First-principles data

zircon LuVO4, +2.4% biaxial strain in the (001) plane, other dimensions held
functional: SevenNet-0+D3(BJ) (machine-learned potential)
lowest optical phonon frequency at Γ (imaginary shown as negative): 80.54 cm⁻¹

Li2CdSiSe4 in I-4, tetragonal
functional: HSE06
lowest optical phonon frequency at Γ (imaginary shown as negative): 60.82 cm⁻¹

VNb2TaC4 in Pmm2, orthorhombic
functional: GGA-PBEsol
lowest optical phonon frequency at Γ (imaginary shown as negative): 117.9 cm⁻¹

Nb2Pd3 in Immm, orthorhombic, +1.5% uniaxial strain along [010]
functional: GGA-PBEsol
lowest optical phonon frequency at Γ (imaginary shown as negative): 85.97 cm⁻¹

Nb2Co in I4/mcm, tetragonal
functional: PET-OMat-S (machine-learned potential)
lowest optical phonon frequency at Γ (imaginary shown as negative): 134.1 cm⁻¹

ZnAg2SiTe4 in I-42m, tetragonal
functional: PET-OMat-S+D3(BJ) (machine-learned potential)
lowest optical phonon frequency at Γ (imaginary shown as negative): 35.43 cm⁻¹
direction-averaged lattice contribution to the thermal conductivity at room temperature: 0.824 W/(m K)
lattice thermal conductivity perpendicular to the c axis at room temperature: 0.923 W/(m K)
c-axis lattice thermal conductivity at room temperature: 0.625 W/(m K)
average lattice thermal conductivity of the isotopically pure crystal at room temperature: 0.830 W/(m K)

Rb2NaCaF6 in Fm-3m, cubic
functional: r²SCAN
lowest optical phonon frequency at Γ (imaginary shown as negative): -34.91 cm⁻¹

Cd6S2Te3Se in P1, triclinic
functional: GGA-PBEsol
lowest optical phonon frequency at Γ (imaginary shown as negative): 32.18 cm⁻¹